Calculated properties

compound	space group	system	method	phonon frequency at 50% of cumulative κ_lat (grain size 100 nm) [cm-1]	phonon frequency at 90% of cumulative κ_lat (grain size 100 nm) [cm-1]
MnCrVS4	Cm	at 300 K	DFT (r2SCAN)	79	165